Calculated properties

According to r2SCAN ΔSCF on r2SCAN+rVV10 geometries, a Pt atom (bonded to 8 C) of intact adsorbed Pt(MeCp)Me3 on clean CoSi₂(111) with the surface stacking sequence Si/Co/Si (coverage = 0.91/nm2) (remark: not checked against measurements; less sure for a transition metal in a compound) has an initial-state part of the Pt 4f7/2 shift (relative to Pt bonded to 8 C in gaseous Pt(MeCp)Me3, after adding the adsorbate-free surface's work function) of 1.99 eV.